Computed values

Q: What does transition-state theory on r2SCAN+rVV10 give for the reaction O-H* + Ru(chd)(CO)3 → O-Ru(CO)3(chd·H)* (Ru(chd)(CO)3 = tricarbonyl(1,3-cyclohexadiene)ruthenium) at a full inhibitor layer of acetic acid (bound by AcOH + OH* → C2H3O2* + H2O; 3.4 per nm²), less one molecule per cell, on amorphous SiO2 with 4.1×10¹⁴ OH/cm² (1.45 nm² cell, gas at 10 Pa) (remark: not checked against measurements; an unconfirmed saddle; one patch of a glass that a learned potential made; the product can fall back, so it assumes a further step that takes 1 s; the slab has a lower form; with estimated vibrations)?
A: The log10 of the net rate per site in s⁻¹, ignoring competing reactions (150 °C) is -16.0, the log10 of the net rate per site in s⁻¹, ignoring competing reactions (250 °C) is -15.9 and the log10 of the net rate per site in s⁻¹, ignoring competing reactions (350 °C) is -15.8.